wurtzite ZnO [P63mc], Ag on Zn's site next to N on O's site, charge +2, spin 1, about Cs symmetry, nucleus: Zn with 3 O at 1.91 to 1.93 Å and 1 N at 2.05 Å, 2.05 Å from the atom with the most spin by DD-PBE0 on HSE06 geometries (remark: rough, as it's sensitive to the k-mesh; the isotropic part lacks core polarization) -> a_iso(⁶⁷Zn) 7.55 MHz, axial hyperfine parameter b(⁶⁷Zn) (where A∥ = a + 2b) 3.51 MHz